Computed values

With r2SCAN, we obtain for Zn3Se2Te (space group I-4m2, no. 119) a unit-cell parameter a of 4.121 Å and a c of 17.38 Å.

Calculations on Mg4Au3Ge (space group P4/mmm, no. 123) with r2SCAN yield a unit-cell parameter a of 3.297 Å and a c of 13.06 Å.